Calculated properties

According to r2SCAN+rVV10, the band of the O-H stretch of weakly hydrogen-bonded OH bonded to Si (the higher in wavenumber of 2 such; 3 modes per cell) at the reacting site before the step O-H* + SiPh(OMe)3 → O-SiPh(OMe)2* + MeOH on α-cristobalite SiO2(101) with 4.9 single silanols per nm² (1.6 nm² cell) has an average length of the stretching bonds of 0.964 Å, a Cartesian harmonic force constant k coupling the two atoms along their bond of 48.9 eV/Å² and a HB length (H...O) of 2.55 Å.
At the rev-vdW-DF2 level, the band of the C-C stretch of CH bonded to two C (mixed with the bend of CH bonded to two C; the 2nd highest in wavenumber of 3 such; one mode per cell) at the reacting site after the step N-H* + SiPh(OMe)3 → N-SiPh(OMe)2* + MeOH on β-Si3N4(0001) with 6.0 NH2 and 6.0 NH per nm² (1.5 nm² cell) (remark: the product may have lower forms) shows an average length of the stretching bonds of 1.404 Å.